| crystal | space group | case | method | remark | result |
|---|---|---|---|---|---|
| Ca8Mg2In | Imm2, No. 44 | (100) surface, 8.2 Å film | HSE03 | doubtful: it includes the strain energy of another functional's geometry | E_surf 0.5 J/m2 |
| ScHfZn2 | - | (110) surface slab, about 9 Å thick, with Zr for the outermost Hf | PBEsol | - | work function φ 3.9 eV |
| Cd4Hg2Se5Te | Cm | neutral Hg vacancy (next to 3 Se and 1 Te), 36-atom cell, from the pure elements | revTPSS | doubtful: it includes the strain energy of another functional's geometry | ΔE_f 1.8 eV |
| Ca3Mg2Cu2P4 | P-3m1 | neutral Cu vacancy, 33-atom cell | PBEsol+D3 | doubtful | total spin moment per cell 0.002 μB; largest single-site spin moment (m_max) 0.000 μB |
| HgZn2S3 | Imm2, No. 44 | - | r2SCAN | - | mean atomic volume 21 Å3/atom |
| Pd3AgTe | P21/m, No. 11 | (010) surface, 9.4 Å film | HSE06 | - | computed band gap 0.0 eV |
| WCr2PtN | P4/mmm, No. 123 | - | r2SCAN | - | near-Fermi-level density of states (DOS, window half-width ≈ 0.4 eV) 0.728 states/eV per atom; largest single-site spin moment (m_max) 2.137 μB |
| RuIn2 | P4/mmm, No. 123 | neutral Ru-on-In antisite, 24-atom cell | MS-PBEl | - | near-Fermi-level density of states (DOS, window half-width ≈ 0.4 eV) 0.605 states/eV per atom |